First-principles data

According to r2SCAN-D4//ωB97X-D3(BJ), the gas-phase reaction e + Mn(OH)2 → OH⁺ + Mn(OH) + 2e (remark: not checked against measurements) has a 0 K thermochemical threshold energy of 17.26 eV.